ordered SnSe0.8S0.2 (I4/mmm) by HSE06 -> calculated band-gap energy 0.00 eV